DFT results

[PET-MAD-S 1.6 (machine-learned potential)] Sn3As4 in P63/m: V/N = 33.0 Å^3/atom
[PBE+D3(BJ)] NbWO4 in P-6m2: formation energy per atom = -2.04 eV per atom
[GGA-PBE] RhPt2 in P-3m1: DOS within ~0.2 eV of EF = 1.927 states/eV per atom, average electron speed at the Fermi level = 3.527 10⁵ m/s
[PBE+D3(BJ)] SnTiS2Se2 in P3m1: computed energy band gap = 0.00 eV
[HSE] SnSSe, two-dimensional structure, +2% biaxial strain in its plane: computed energy band gap = 1.83 eV
[r²SCAN] MnPt2Ni9 in P-3m1 (remark: doubtful: it includes the strain energy of another functional's geometry): formation energy per atom = -0.13 eV per atom
[LAK] BiSbTa2O4S4, two-dimensional structure (remark: doubtful): ionization potential (IP) = 6.51 eV
[revPBE] FeIr3 in Pm-3m (remark: not the ground state): DOS within ~0.2 eV of EF = 1.152 states/eV per atom, degree of spin polarisation around EF = 33.70 %, modulus of rigidity (Hill average) = 155.9 GPa, Young's modulus (Voigt–Reuss–Hill average) = 393.1 GPa, elastic modulus C11 = 425.7 GPa, elastic modulus C12 = 197.6 GPa
[PET-OMat-S (machine-learned potential)] iron monoboride in Pnma, -1% biaxial strain in the (010) plane: strain energy = 2.180 meV/atom, average in-plane stress (σxx + σyy)/2 (tensile > 0) = -4.239 GPa
[rigid-ion Morse (force field)] Ba2SrO3 in P-3m1, at 2 GPa: V/N = 18.9 Å^3/atom
[HSEsol] SbNbC2, two-dimensional structure (remark: doubtful): electron affinity = 5.15 eV
[GGA-PBE] LaGdCuO4 in I4mm, -1.5% biaxial strain in the (001) plane: lattice strain perpendicular to the (001) planes = 0.874 %